Computed values

Task: estimate the GLLB-SC result for Hg1 Mg2 Se4 Zn1 (space group I-42m, #121).
Answer: harmonic mean of the directional hole effective masses 0.382 m_e

Q: What does DFT-r2SCAN give for La1 Na1 Se4 Sr2 (space group P2/m, #10)?
A: The softest optical mode frequency at q = 0 (negative if unstable) is 64.18 cm⁻¹, the ε∞ (isotropic average) is 5.104 and the zero-frequency electronic refractive index (directional average) is 2.259.

Q: What does PET-OMat-S (machine-learned potential) give for N1 Sc2 Ti1 Zn1 (space group P4/mmm, #123)?
A: The elastic tensor component C44 is 80.55 GPa, the Hill-averaged Poisson ratio is 0.212, the longitudinal wave velocity of the polycrystalline aggregate is 7.131 km s⁻¹, the polycrystalline shear wave velocity is 4.312 km s⁻¹ and the θD from the mean sound velocity is 563.7 K.

Task: estimate the PET-MAD-S 1.6+D3(BJ) (machine-learned potential) result for Br4 Cl2 Rb2 Sn1 (space group C2/m, #12).
Answer: cell volume per atom 31.5 A^3/atom

Q: What does HISS+SOC give for Li1 S2 Sc1 (space group R-3m, #166)?
A: The calculated energy gap is 3.31 eV.

Q: What does r2SCAN+D3(BJ) give for cadmium hafnate (CdHfO3) (space group R-3, #148)?
A: The ε∞ (isotropic average) is 4.290, the zero-frequency electronic refractive index (directional average) is 2.071 and the ne − no is -0.082.

Q: What does MACE-MPA-0 (machine-learned potential) give for YHfAu2Ge2 (space group P-3m1) (remark: without LO-TO splitting)?
A: The top zone-centre optical mode is 198 cm⁻¹.

Task: estimate the DFT-r2SCAN result for Co1 Ga1 Ru1 Ti1 (space group F-43m, #216) (P = 4 GPa).
Answer: a 5.887 Å, density ρ 9.039 g cm⁻³, mean nearest-neighbour distance 2.549 Å, distance from gallium to the closest atom in its first coordination shell 2.549 Å, maximum distance from Ga to its first-shell neighbors 2.549 Å and volumetric change -1.731 %

Q: What does DFT-HSE06 give for Al2 As2 Ga1 P1 (space group Imm2, #44)?
A: The calculated energy gap is 2.13 eV.

Task: estimate the DFT-r2SCAN result for NaAgLi2ZrO4 (space group Cm).
Answer: ΔEf -2.19 eV per atom

Q: What does DFT-r2SCAN give for Ag1 Cu1 In2 S1 Se1 Te2 (space group P1, #1)?
A: The calculated energy gap is 0.30 eV.

Task: estimate the DFT-HSE06 result for Ca2 Ga1 Ir2 Si1 (space group P4mm, #99).
Answer: electronic density of states near the Fermi level (within about 0.2 eV) 0.369 states/eV per atom